DFT results

Formula, Symmetry, Method, Result
AmBa2O6Te, R-3, HSE06, computed energy gap 1.31 eV
Mn3Sn2Se2, R-3m, r2SCAN, Mn 3d partial density of states at the Fermi level per eV per Mn atom 0.50; Sn 5s partial density of states at the Fermi level per eV per Sn atom 0.027; Sn 5p partial density of states at the Fermi level per eV per Sn atom 0.44; Se 4p partial density of states at the Fermi level per eV per Se atom 0.17
S2ScTl, P63/mmc, r2SCAN+SOC, VB spin splitting 0.00 meV; VB spin-splitting coefficient α 0.00 eV Å; energy separation of the spin-split conduction bands 0.00 meV; SOC-induced spin-splitting parameter α (conduction band) 0.00 eV Å
InMg2N, R-3m, r2SCAN, C11 174 GPa; C12 52.4 GPa; C13 16.4 GPa; C33 111 GPa; C44 15.0 GPa; C14 -1.1 GPa
Ga8IrPt2, C2/m, r2SCAN, Ga 4p orbital occupancy per atom 2.0; occupied Ga 4p band centre relative to EF -4.32 eV
BaAuGa2Ge, P4mm, r2SCAN, spectral reflectance R(λ) at 450 nm 50 %; spectral reflectance R(λ) at 550 nm 53 %; spectral reflectance R(λ) at 633 nm 59 %; spectral reflectance R(λ) at 650 nm 60 %
PrIrGe, Pnma, r2SCAN, colour parameter L* 72; a* value -1; b* value -2; colour coordinate C* (CIELAB) 2
BaC4Mn3O12, R32, r2SCAN+U shifted to the HSE06 gap, real part of the refractive index at 589 nm with the electric field perpendicular to c 1.79; refractive index nc at 589 nm 1.61
In2Ni9W, P4/mmm, r2SCAN, formation energy per atom -0.07 eV atom⁻¹
ZrTiFe4, P-3m1, r2SCAN, worst-axis resistivity scaling figure of merit ρ0 × λ 21.7 ×10⁻¹⁶ Ω m²; spin polarization of the current 22 %
CoLaRuSi2, I-4m2, r2SCAN, worst-axis resistivity scaling figure of merit ρ0 × λ 21.5 ×10⁻¹⁶ Ω m²
Rh3Sr2Zn, R-3m, r2SCAN, computed energy gap 0.00 eV
Ba2SnGe2, Cmmm, HSE06, computed energy gap 0.00 eV
FeCoGe4, Cmmm, r2SCAN, ħω_p 2.73 eV; root mean square (RMS) electron velocity on the Fermi surface 4.82 ×10⁵ m/s; ρλ 33.2 ×10⁻¹⁶ Ω m²; lowest Drude plasma frequency 2.14 eV; ħω_p (max) 3.61 eV; figure of merit ρλ along the optimal transport axis 21.7 ×10⁻¹⁶ Ω m²
Cl5CsHg2, P21/m, r2SCAN+rVV10, mean Cs Bader volume 37.0 Å3; mean Hg Bader volume 22.3 Å3; mean Cl Bader volume 30.0 Å3
monoclinic O4PSm, -, r2SCAN, mh* along b 2.3 mₑ; m* of holes at 11° from the c-axis 7.6 mₑ; valence-band hole effective mass at an angle of 11° to the reciprocal axis a* 9.8 mₑ